Computed values

Calculations on a 2D sheet of TiHgO2Cl2 with PBE yield a lattice parameter along the a axis of 3.420 angstrom, a length of lattice vector b of 3.753 angstrom, an average nearest-neighbor distance of 2.191 angstrom, a vertical distance between the top and bottom atoms of 6.147 angstrom and a mean interatomic distance between mercury and its 6 nearest neighbouring atoms of 2.575 angstrom.